Calculated properties

Crystal, Space group, Functional, Remark, Result
CdNa2Br4, "Cmmm, #65", HSE, -, theoretical E_gap 4.4 eV
AlAu2Mg, "P4/mmm, #123", r²SCAN, -, magnitude of the Al quadrupole coupling constant 3.18 MHz; highest ν_NQR(Al) 0.953 MHz
AuSbOSe, P21, r²SCAN, -, average atomic basin volume of gold from Bader analysis 32.1 Å^3; average atomic basin volume of antimony from Bader analysis 23.9 Å^3; average atomic basin volume of oxygen from Bader analysis 15.9 Å^3; average atomic basin volume of selenium from Bader analysis 29.2 Å^3
CuIBr5, "P-1, #2", r2SCAN+rVV10, -, magnitude of m_s(Cu) with SOC 0.39 μ_B
NbV3W2, Cmmm, r²SCAN, -, interband part of Im ε(ω) at a photon energy of 3 eV 21; interband part of Im ε(ω) at a photon energy of 5 eV 21
Hf3TiO8, I-42m, r²SCAN, elastically unstable, mass density 9.04 g/cm³
Y8La, "Fmm2, #42", r²SCAN, -, ΔH_f 0.1 eV/atom
ZnIr2TiLa, "I-4m2, #119", r²SCAN, -, La 5d orbital occupancy per atom 2.2; mean energy of the filled lanthanum 5d states measured from the Fermi level -2.96 eV; La 4f orbital occupancy per atom 0.2; mean energy of the filled lanthanum 4f states measured from the Fermi level -2.24 eV; Ti 3d orbital occupancy per atom 2.8; mean energy of the filled titanium 3d states measured from the Fermi level -2.21 eV
ZrPu2Cs3S6, "C2/m, #12", r2SCAN+rVV10, -, d_NN(Zr–S) 2.63 Å; d_NN(Pu–S) 2.82 Å; d_NN(Cs–S) 3.41 Å
ScAgTl2F6, "I4/m, #87", HSE, -, theoretical direct band gap 4.58 eV; theoretical electronic band gap E_g with SOC included 4.19 eV; theoretical minimum direct band gap with spin-orbit coupling 4.35 eV
AuSbS2, "P-1, #2", r2SCAN+rVV10, -, Sb-site V_zz -23.0 ×10²¹ V/m²; η_Q(Sb) 0.53; magnitude of the Sb quadrupole coupling constant 302 MHz; highest ν_NQR(Sb) 86.4 MHz
AlGaRh2Ni2Ti2, "P-4m2, #115", r²SCAN, -, bulk elastic modulus 196 GPa
SnPd4Te5, "C2/m, #12", HSE, -, theoretical E_gap 0.0 eV
InBaSb, "Pnma, #62", r2SCAN+rVV10, -, average QTAIM charge of Ba 1.30 e; average QTAIM charge of In -0.01 e; average QTAIM charge of Sb -1.29 e
Mn2Cd2O7, "P-1, #2", r2SCAN+U, -, d_NN(Mn–O) 1.66 Å; d_NN(Cd–O) 2.22 Å
In4Rh2LaBa, "Amm2, #38", r²SCAN, "metallic, and in good metals electrons carry most of the heat", bulk/shear modulus ratio 2.40; longitudinal sound velocity 3.49 km s⁻¹; v_t 1.81 km s⁻¹; mean sound speed 2.02 km s⁻¹; Debye temperature T_D 208 K; minimum lattice thermal conductivity 0.47 W m-1 K-1